At the HSE06+D3 level, Pb5(PO4)3Cl (space group P63/m) (remark: of the electrons alone, at long wavelengths) shows a refractive index n of 1.99 and a Δn of 0.000852. As measured, it has a refractive index of 2.06 (pyromorphite, at 589 nm, mean index) and a size of the birefringence of 0.012 (pyromorphite, at 589 nm). According to BLYP, EuCdGeS4 (space group Ama2) has a volume of 26.4 Å3/atom.